Simulation summary

With harmonic transition-state theory on rev-vdW-DF2, we obtain for the reaction Mo(PhEt)2* → Mo(cyclo[C(CHCH3)CHCHCHCHCH])(PhEt)* + H* on Mo(110) (PhEt: ethylbenzene) (remark: this method missed its lab check on barriers; an adsorbate's ring lies on the surface, and has nearly left its metal) a log10 of the backward rate constant in s⁻¹ (300 °C, per site at unit coverages) of -21.1.